Calculated properties

r2SCAN predicts that interstitial C atom at the (011) twin interface of TiSi2 (C54) (one solute atom per 1.13 nm², Miller indices for the setting with short a, intermediate b and long c) (remark: not checked against measurements) has a segregation energy of the most favorable segregation site, with respect to an interstitial site in bulk TiSi2 (negative for binding) of -0.14 eV.
RPBE gives interstitial F at the coincidence interface of C54 TiSi2(001) with Ru(0001) (area per solute atom 0.79 nm², surface unit cell ratio 1:3, rotation angle 29.9°, Ru strain 2% and 1.4%, axis convention a < b < c) (remark: not checked against measurements; an idealized interface, with no sites tried inside the Ru) a segregation energy of the most favorable segregation site, with respect to an interstitial site in bulk TiSi2 (negative for binding) of -0.49 eV.